According to r²SCAN+rVV10, I4/mcm CuAl2(101) on Pnma MoO3(100) (remark: this method failed a lab check: work of separation) has an ideal work of separation (W_sep) of 2.11 J/m^2.

According to r²SCAN+rVV10, CaS(100) on Sb2AsS2(20-1) has an ideal work of separation (W_sep) of 0.40 J/m^2, a shortest nearest-neighbour distance across the interface of 3.11 Å and an interfacial dipole of -0.47 eV.